Computed values

Formula & Space group & Case & Theory & Electron affinity (EA) [eV] & experiment \\
\hline
4H-ZnS (10-10) surface & - & film 10.0 angstroms in thickness & PBEsol+D3 & 3.8 & ZnS (phase not stated): electron affinity 3.9 eV (300 K) \\
CaLi2GeO4 (1 0 0) surface & I-42m & film 10.3 angstroms in thickness & HSE06@PBE & 3.0 & - \\